Q: What does r2SCAN+rVV10 give for Sc$_4$As$_3$S in R$\bar{3}$m, No. 166?
A: The formation energy is -1.8 eV per atom.

Q: What does r2SCAN give for an alpha-Na$_2$PtO$_3$(1 3 $\bar{3}$) slab?
A: The surface energy is 1.1 J/m².